Calculated properties

PET-OMat-S (machine-learned potential) predicts that LaZn3Al (I4mm) has a lowest optical phonon at the zone centre (negative if imaginary) of 60.35 cm⁻¹. EAM (force field) predicts that Fe2Pd4CuPt (Cmmm) (at 12 GPa) has a lowest optical phonon at the zone centre (negative if imaginary) of 58.08 cm⁻¹. DFT (PBEsol) gives MoRu7 (Cmm2) a lowest optical phonon at the zone centre (negative if imaginary) of 130.3 cm⁻¹, an electron-phonon coupling constant λ of 0.477 and an electrons' mean free path at 300 K of 6.167 nm. DFT (r2SCAN) gives Cu3Al (I4/mmm) (same cell size and shape as Co3Al) a lowest optical phonon at the zone centre (negative if imaginary) of 191.3 cm⁻¹. DFT (PBEsol) predicts that Al3NP2 (Imm2) has a lowest optical phonon at the zone centre (negative if imaginary) of 137.2 cm⁻¹. DFT (PBEsol) predicts that K2HgGeSe4 (I-42m) has a lowest optical phonon at the zone centre (negative if imaginary) of 36.82 cm⁻¹. DFT (PBEsol) predicts that In4P2AsSb (P3m1) has a lowest optical phonon at the zone centre (negative if imaginary) of 29.33 cm⁻¹. DFT (r2SCAN) predicts that Mo2N (dimolybdenum nitride) (R-3m) has a lowest optical phonon at the zone centre (negative if imaginary) of 128.2 cm⁻¹. DFT (PBEsol) predicts that rhombohedral Ba2BiSbO6 (under 2 GPa) has a lowest optical phonon at the zone centre (negative if imaginary) of 21.89 cm⁻¹, a mean electronic relative permittivity of 5.489, a long-wavelength refractive index (mean over directions) of 2.343 and a birefringence (extraordinary less ordinary index) of -0.055. DFT (r2SCAN) gives chalcopyrite zinc tin diarsenide ((001) in-plane biaxial strain of +1%, no out-of-plane cell relaxation) a lowest optical phonon at the zone centre (negative if imaginary) of 67.50 cm⁻¹. DFT (r2SCAN) gives Mg3BN3 (magnesium boronitride) (P4/mmm) a lowest optical phonon at the zone centre (negative if imaginary) of 153.5 cm⁻¹, a mean lattice thermal conductivity at 300 K of 16.60 W/(m K), a lattice thermal conductivity across the c axis at 300 K of 18.98 W/(m K) and a mean lattice thermal conductivity at 300 K with a single isotope of each element of 17.13 W/(m K). HSE12+SOC predicts that purple gold (AuAl2) has a lowest optical phonon at the zone centre (negative if imaginary) of 233.4 cm⁻¹. rVV10 predicts that SnBr2 (tin dibromide) (C2/m) (uniaxial strain ε = +0.75% along [100]) has a lowest optical phonon at the zone centre (negative if imaginary) of 24.56 cm⁻¹. DFT (r2SCAN) gives Rh3Zn2Sb (P-3m1) (uniaxial strain ε = +1% along [11-20]) a lowest optical phonon at the zone centre (negative if imaginary) of 102.0 cm⁻¹. r2SCAN+D3(BJ) gives ScBiSb2Se2Te4 (Pm) ((010) in-plane biaxial strain of +1.5%, no out-of-plane cell relaxation) a lowest optical phonon at the zone centre (negative if imaginary) of 37.44 cm⁻¹. DFT (PBEsol) gives MgCu5 (P6/mmm) a lowest optical phonon at the zone centre (negative if imaginary) of 44.50 cm⁻¹, a resistivity from phonons at 300 K (in the basal plane) of 7.657 μΩ cm, a resistivity from phonons at 300 K (along c) of 4.727 μΩ cm, an electron-phonon coupling constant λ of 0.330 and an electrons' mean free path at 300 K of 15.47 nm. HSE03 predicts that CuSn (P6/mmm) has a lowest optical phonon at the zone centre (negative if imaginary) of 34.59 cm⁻¹. PET-OMat-S (machine-learned potential) predicts that MgHg2ZnTe4 (P3m1) (under +1.12% shear between [11-20] and [0001]) has a lowest optical phonon at the zone centre (negative if imaginary) of 19.44 cm⁻¹. DFT (PBEsol) gives K4HClBr2 (P2/m) a lowest optical phonon at the zone centre (negative if imaginary) of 44.83 cm⁻¹, a mean electronic relative permittivity of 2.616 and a long-wavelength refractive index (mean over directions) of 1.617. DFT (PBEsol) predicts that WAg2Cu (P4/mmm) has a lowest optical phonon at the zone centre (negative if imaginary) of 92.71 cm⁻¹. DFT (PBEsol) gives Ba2BiTaO6 (C2/m) a lowest optical phonon at the zone centre (negative if imaginary) of 61.86 cm⁻¹, a mean electronic relative permittivity of 5.680 and a long-wavelength refractive index (mean over directions) of 2.383. DFT (PBEsol) predicts that Mg2ScTaO6 (R3) has a lowest optical phonon at the zone centre (negative if imaginary) of 190.4 cm⁻¹, a mean electronic relative permittivity of 4.356, a long-wavelength refractive index (mean over directions) of 2.087 and a birefringence (extraordinary less ordinary index) of -0.031. DFT (PBEsol) predicts that Hf2CuAl (Amm2) has a lowest optical phonon at the zone centre (negative if imaginary) of 106.0 cm⁻¹. DFT (PBEsol) predicts that wurtzite gallium mononitride (biaxial ε_∥ = +2%, (11-20) plane) has a lowest optical phonon at the zone centre (negative if imaginary) of 135.6 cm⁻¹, a mean electronic relative permittivity of 6.106, a mean lattice thermal conductivity at 300 K of 175.6 W/(m K), a lattice thermal conductivity across the c axis at 300 K of 178.9 W/(m K), a lattice thermal conductivity along the c axis at 300 K of 168.9 W/(m K) and a mean lattice thermal conductivity at 300 K with a single isotope of each element of 234.4 W/(m K). In experiments on GaN (P63mc), the thermal conductivity is 2 W/(cm K) (single crystal, 1e+18 carriers per cm³, in the basal plane, 298 K, n-type, laser flash). In experiments on unstrained GaN (P63mc), the thermal conductivity is 2 W/(cm K) (300 K) and the thermal conductivity is 200 W/(m K) (along c). In experiments on unstrained GaN (wurtzite, P63mc), the electronic permittivity is 5.35 (high-frequency). DFT (r2SCAN) predicts that CoNiGe2Si2 (R-3m) has a lowest optical phonon at the zone centre (negative if imaginary) of 93.87 cm⁻¹. MACE-MPA-0 (machine-learned potential) predicts that CdScGaSe2Te2 (C2) has a lowest optical phonon at the zone centre (negative if imaginary) of 41.07 cm⁻¹. DFT (PBEsol) gives CsPtH2 (Cmcm) a lowest optical phonon at the zone centre (negative if imaginary) of 16.58 cm⁻¹. DFT (r2SCAN) predicts that AlZn3 (R-3m) (-1.5% biaxial strain in the (0001) plane) has a lowest optical phonon at the zone centre (negative if imaginary) of 112.2 cm⁻¹. HISS predicts that Y2AlSi2 (Immm) (biaxial ε_∥ = -0.5%, (001) plane) has a lowest optical phonon at the zone centre (negative if imaginary) of 160.4 cm⁻¹. DFT (r2SCAN) gives Ni6Te3Se (R3) (on the lattice of Pd6Te3Se) a lowest optical phonon at the zone centre (negative if imaginary) of 66.93 cm⁻¹. HSE03 gives YGe3 (Cmcm) (uniaxial strain ε = +2% along [010]) a lowest optical phonon at the zone centre (negative if imaginary) of 60.57 cm⁻¹. SevenNet-l3i5 (machine-learned potential) gives BaSr2S3 (Immm) a lowest optical phonon at the zone centre (negative if imaginary) of -71.51 cm⁻¹.